Simulation summary

r²SCAN run on Cu: the Cu(111) surface with 2 Cu and 1 Si added, structure dcd416 finished: energy relative to the starting structure = -0.40 eV
PBEsol run on Si: the Si(001) surface with 1 C and 2 O added, structure 5b05c8 finished: energy relative to the starting structure = -0.35 eV
PBEsol run on HfO2: monoclinic HfO2 with 1 C and 1 F added, and 3 O removed, in charge state −1, structure 9dcaaa finished: energy relative to the starting structure = -0.84 eV
PBEsol run on SiO2: α-quartz with 1 Al, 1 C and 3 H added, and 2 Si removed, in charge state −1, structure c29a09 finished: energy relative to the starting structure = 0.00 eV
PBEsol run on Al2O3: α-Al2O3 with 1 C, 1 N and 1 O added, and 2 Al removed, in charge state −1, structure c38fe3 finished: energy relative to the starting structure = -1.92 eV
PBEsol run on ZrO2: monoclinic ZrO2 with 1 C and 1 Y added, and 1 Zr removed, in charge state −1, structure b309ad finished: energy relative to the starting structure = -0.20 eV